Simulation summary

ScY$_{2}$LaS$_{4}$ (space group P2/m) by r2SCAN → interband contribution to ε$_{2}$ at 0.5 eV 16, interband contribution to ε$_{2}$ at 0.75 eV 4.9, interband contribution to ε$_{2}$ at 1 eV 3.0, interband contribution to ε$_{2}$ at 1.25 eV 2.4, interband contribution to ε$_{2}$ at 1.5 eV 2.2, interband contribution to ε$_{2}$ at 2 eV 1.7
In$_{2}$TlMg$_{3}$Gd$_{3}$ (space group P-62m) by r2SCAN → magnetic moment 0.0 Bohr magnetons per atom
InTm$_{3}$S$_{6}$ (space group Pnnm) by r2SCAN → c-axis electron effective mass 0.31 m_e, conduction-band effective mass along a 0.60 m_e, electron mass parallel to the b-axis 1.6 m_e
SrPdPuO6 (space group P-31c) by HSE06 → calculated band gap E$_{g}$ 2.6 eV
BiCo2BP2O10 (space group P21/m) by r2SCAN+U → hole effective mass along the b axis 8.0 m_e, hole effective mass at 2° from the c axis 10 m_e, hole effective mass at 2° from the normal to the bc plane 13 m_e
C$_{11}$H$_{15}$FN$_{2}$O$_{5}$ (space group C2) by r2SCAN+rVV10 → hole effective mass along the b axis 1.8 m_e, effective mass of holes at 5° to the ab-plane normal 13 m_e
AlW$_{5}$ (space group Cmmm) by r2SCAN → interband contribution to ε$_{2}$ at 3 eV 19, interband contribution to ε$_{2}$ at 5 eV 17
Ga$_{3}$Cu$_{2}$Y$_{3}$ (space group Cmcm) by r2SCAN → CIELAB lightness L* 75, a* coordinate in CIELAB color space 1, b* value 10, C* value in CIELAB color space 10
DyAlGe (space group Cmcm) by r2SCAN (remark: metallic, and in good metals electrons carry most of the heat) → electronic thermal conductivity at 300 K from the Wiedemann–Franz law (PBEsol) 37 W/m-K, bulk modulus divided by modulus of rigidity 1.43, longitudinal elastic wave velocity (v$_{l}$) 4.91 km s⁻¹, transverse speed of sound 2.95 km s⁻¹, average acoustic velocity 3.27 km s⁻¹, Debye temperature 358 K, κ$_{L}$,min 0.81 W/m-K
Ni2TaSn (space group P63/mmc), 119Sn Mössbauer spectrum by r2SCAN → δ$_{IS}$ (Sn, rel. to CaSnO$_{3}$ or SnO$_{2}$) 1.29 mm/s, Sn quadrupole splitting -1.04 mm/s, V$_{zz}$ at the Sn nucleus 12.6 ×10²¹ V/m², EFG asymmetry (Sn) 0.00
RhAg$_{6}$Br$_{12}$ (space group R-3) by r2SCAN+rVV10 → ρλ along the worst axis 289 ×10⁻¹⁶ Ω m²
AgMg$_{11}$Y (space group C2/m) by r2SCAN (remark: metallic, and in good metals electrons carry most of the heat) → bulk modulus divided by modulus of rigidity 1.40, longitudinal elastic wave velocity (v$_{l}$) 5.78 km s⁻¹, transverse speed of sound 3.50 km s⁻¹, average acoustic velocity 3.87 km s⁻¹, Debye temperature 407 K, κ$_{L}$,min 0.89 W/m-K